formula & case & theory & remark & harmonic vibrational wavenumber ν̃ [cm-1] & harmonic frequency with H replaced by D [cm-1] \\
\hline
α-cristobalite SiO$_2$(101) slab bearing 4.9 single silanols (≡Si-OH) per square nanometer of surface & band of the symmetric N-C stretch of CH3 bonded to N (mixed with the rock of CH3 bonded to N; Si-N stretch of N bonded to two C and Si; the higher in wavenumber of 2 such; one mode per cell) at the reacting site after the step O-H* + SiMe2(NMe2)2 → O-SiMe(NMe2)2* + CH4, cell area 1.6 nm² & r2SCAN+rVV10 & such values missed their lab check in r2SCAN+rVV10; the product may have lower forms & 1020 & 856 \\